Calculations on an O atom (bonded to 1 In and 2 Ga at 1.80 to 2.05 Å) in amorphous InGaZnO4 (cooled at 270 K/ps) (defect-free, quenched sample 4) with r²SCAN with semicore states (remark: such values missed their lab check; a learned potential made the glass) yield a ¹⁷O quadrupole coupling constant (C_Q) of 4.49 MHz.